NiAl(110)/baddeleyite-type HfO2(111) | r2SCAN+rVV10 (remark: this method failed a lab check: a work of adhesion's change between two substrates) | interfacial work of separation 1.15 J/m² | work of adhesion (capped at twice the metal surface energy) 1.15 J/m² | contact angle 115 deg